First-principles data

When a neutral vacancy on the zirconium sublattice (site 1 of 3) in Zr8NO3 (#12) (36-site supercell, all Δμ = 0 relative to the elemental phases) is calculated with r²SCAN+D3(BJ)-ATM, the defect formation energy is 3.6 eV.
We ran rev-vdW-DF2 on neutral antisite cadmium on the lead sublattice (site 6 of 6) in Pb6Cd2SeTe7 (#6) (32-site supercell, all Δμ = 0 relative to the elemental phases) (remark: doubtful: it includes the strain energy of another functional's geometry) and found that its defect formation energy is 0.2 eV.
When a neutral Sn interstitial in Au6Zn8Sn (R-3) (30-atom cell, from the pure elements) is calculated with GGA-PBEsol, the defect formation energy is 0.0 eV.
When a neutral V-on-S antisite (4-fold site) in V4PS8 (F-43m) (26-atom cell, from the pure elements) is calculated with r²SCAN (remark: doubtful: it includes the strain energy of another functional's geometry), the defect formation energy is 1.9 eV.
When a neutral vacancy on the tellurium sublattice (next to 3 Mo) in WMo3S2Te6 (#44) (24-site supercell, all Δμ = 0 relative to the elemental phases) is calculated with MACE-MPA-0 (machine-learned potential) (remark: doubtful: it includes the strain energy of another functional's geometry), the defect formation energy is 1.9 eV.
When neutral lithium at an interstitial site in SrBiO3 (#146) (30-site supercell, all Δμ = 0 relative to the elemental phases) is calculated with r²SCAN, the defect formation energy is -1.4 eV.
We ran GGA-PBEsol on a neutral vacancy on the nitrogen sublattice (site 3 of 5) in CsSrN9 (#15) (44-site supercell, all Δμ = 0 relative to the elemental phases) and found that its defect formation energy is 0.6 eV.
We ran LDA on neutral carbon at an interstitial site in CaBi (#123) (32-atom host supercell, Bi-rich regime) (remark: doubtful: it includes the strain energy of another functional's geometry) and found that its defect formation energy is 3.1 eV.
When a neutral vacancy on the aluminum sublattice (13-fold site) in RhZn2Al6 (#157) (27-site supercell, all Δμ = 0 relative to the elemental phases) is calculated with r²SCAN, the defect formation energy is 0.5 eV.
We ran r²SCAN-L on neutral nitrogen at an interstitial site in SrCoSi (#129) (24-site supercell, all Δμ = 0 relative to the elemental phases) (remark: doubtful: it includes the strain energy of another functional's geometry) and found that its defect formation energy is -1.6 eV.
When a neutral S-on-Se antisite (site 1 of 5) in In4Ga4S3Se5 (P3m1) (48-atom cell, from the pure elements) is calculated with r²SCAN+D3(BJ), the defect formation energy is -0.3 eV.
We ran r²SCAN on a neutral vacancy on the rhodium sublattice (next to 2 Cr and 10 Rh) in CrRh8 (#139) (27-atom host supercell, Rh-rich regime) (remark: doubtful: the cells may differ in a second way, such as a distortion that only some of them made, so their differences needn't come from the stated change) and found that its defect formation energy is 2.4 eV.